Computed values

Q: What does HSE give for Ta3Cd (Cmmm)?
A: The density of states within about 0.2 eV of the Fermi energy is 0.706 states/eV per atom and the avg. Fermi velocity vF is 5.082 10⁵ m/s.